Calculated properties

Cu3AsSe4 (space group I-42m), (102) surface; r²SCAN; WF 5.37 eV
tetragonal VTiC (space group I-42d), (310) facet; r²SCAN; WF 4.09 eV
orthorhombic MnPaSi2 (space group Cmcm), (170) facet; r2SCAN+rVV10; WF 4.02 eV
cubic Zr4CuS8 (space group F-43m), (100) facet; r²SCAN; WF 4.60 eV